monoclinic HfO2(010) between TiN(001) electrodes, O atom (bonded to 3 Hf at 1.99 to 2.30 Å; 2.6 Å from the defect's centre; 4.4 Å into the monoclinic HfO2(010) from the electrode's outer plane) at interstitial H (4.2 Å into the monoclinic HfO2(010) from the electrode's outer plane) in a stack / DFT-r2SCAN (remark: one small model of the interface; the stack has a lower, rebuilt form; includes a wider rearrangement of the stack; atoms move off their sites) / Bader partial charge q of oxygen (ground state) -1.35 e